At the DFT-PBEsol level, ZrAgGa2 (P4/mmm) shows a D(E) averaged from about 0.2 eV below to about 0.2 eV above EF of 0.354 states/eV per atom, a Voigt–Reuss–Hill shear modulus of 57.58 GPa, an E_VRH of 148.5 GPa, a C11 of 175.8 GPa, a C12 of 88.23 GPa and a C13 of 88.42 GPa.

At the optB86b-vdW level, MgAu2Sn (Pm) shows a D(E) averaged from about 0.2 eV below to about 0.2 eV above EF of 0.336 states/eV per atom and a Fermi velocity averaged over the Fermi surface of 8.569 10⁵ m/s.

At the mBEEF level, Mg2Ti4CN (P-3m1) shows a D(E) averaged from about 0.2 eV below to about 0.2 eV above EF of 0.608 states/eV per atom.

According to DFT-PBEsol, Pb3GeSi6 (R3m) (same cell size and shape as Sn3GeSi6) has a D(E) averaged from about 0.2 eV below to about 0.2 eV above EF of 0.155 states/eV per atom.

At the optB88-vdW level, In3SbTe2 (Immm) (2 GPa) shows a D(E) averaged from about 0.2 eV below to about 0.2 eV above EF of 0.300 states/eV per atom.

According to HSE12s+SOC, Ir3Al5 (P2/m) (same cell size and shape as Ag3Al5) has a D(E) averaged from about 0.2 eV below to about 0.2 eV above EF of 0.441 states/eV per atom.

At the HISS level, TaNbAsBi (Pc) shows a D(E) averaged from about 0.2 eV below to about 0.2 eV above EF of 0.134 states/eV per atom.

At the hybrid DFT (HSE06) level, HfW2C2 (Immm) (same cell size and shape as TiW2C2) shows a D(E) averaged from about 0.2 eV below to about 0.2 eV above EF of 0.311 states/eV per atom.